Computed values

Formula, Symmetry, Case, Functional, Remark, Result
monoclinic ZrO2, P21/c, "Nb on Zr's site next to interstitial H, charge +1, spin 1/2, about C1 symmetry, nucleus: O with 1 Nb at 2.08 Å and 3 Zr at 2.17 to 2.27 Å, 2.08 Å from the atom with the most spin", r2SCAN on HSE06 geometries, in a test radical the isotropic part was over 25% off the all-electron value, ¹⁷O hyperfine coupling (Axx + Ayy + Azz)/3 -4.87 MHz; A_dip(¹⁷O) (A∥ = A_iso + 2A_dip) -6.57 MHz
alpha-Al2O3, R-3c, "interstitial Ru, charge 0, spin 1, about S6 symmetry, nucleus: O with 4 Al at 1.86 to 2.13 Å and 1 Ru at 2.22 Å, 2.22 Å from the atom with the most spin, mean of 6 alike", r2SCAN on HSE06 geometries, the ground state is unsure; in a test radical the isotropic part was over 25% off the all-electron value, ¹⁷O hyperfine coupling (Axx + Ayy + Azz)/3 -38.5 MHz; A_dip(¹⁷O) (A∥ = A_iso + 2A_dip) -5.90 MHz
monoclinic HfO2, P21/c, "Ta on Hf's site next to interstitial H, charge +1, spin 1/2, about C1 symmetry, nucleus: O with 1 Ta at 2.09 Å and 3 Hf at 2.15 to 2.26 Å, 2.09 Å from the atom with the most spin", PBEsol on HSE06 geometries, this charge is never the stable one, ¹⁷O hyperfine coupling (Axx + Ayy + Azz)/3 0.96 MHz; A_dip(¹⁷O) (A∥ = A_iso + 2A_dip) -7.27 MHz; nuclear quadrupole coupling constant of ¹⁷O -1.29 MHz; integrated spin magnetization in the atom's Voronoi volume 0.066 electrons